Calculated properties

PbSe, sheet
functional: rVV10
remark: doubtful
CBM depth below vacuum: 4.54 eV

SnSSe, two-dimensional crystal, two layers, turned 180°, Se over S
functional: PBEsol+D3
remark: doubtful
E$_{vac}$ − E$_{VBM}$: 6.26 eV

CdHgTe2 (P3m1)
functional: DFT-r2SCAN
remark: doubtful: it includes the strain energy of another functional's geometry
ΔE$_f$: -0.37 eV atom⁻¹

Ba2F2BrCl (P21/m), 2 + 2 superlattice
functional: DFT-PBEsol
average distance between Cl and its 9 nearest neighbours: 3.305 Å
average distance between Br and its 9 nearest neighbours: 3.358 Å